Calculated properties

## AlBaSiF (100) (P4/nmm), t_film = 12.6 Å
HISS results
electron affinity: 3.1 eV

## RuBa2NaO6 (110) (Fm-3m), t_film = 5.8 Å
r2SCAN+rVV10 results
electron affinity: 4.4 eV

## Ge5SSe3Te (11-20) (R3m), t_film = 7.9 Å
DFT (PBEsol) results
electron affinity: 4.1 eV

## Cs2SbOF5 (100) (I4mm), t_film = 6.3 Å
DFT (PBEsol) results
electron affinity: 2.7 eV

## RhLaGeO (100) (P4/nmm), t_film = 8.2 Å
DFT (r2SCAN) results
electron affinity: 3.6 eV

## MnKF3, (100)-cut slab, thickness of about 9 Å, with substitution of the outermost F by H
DFT (PBEsol) results
electron affinity: 2.5 eV

## K2Se5 (C2/m), (110) surface, 12.3 Å film
HSE12s results
electron affinity: 1.9 eV

## Mo2S2SeTe (Cm), two-dimensional crystal, thickness of 2 layers
DFT (r2SCAN) results
remark: doubtful
electron affinity: 4.9 eV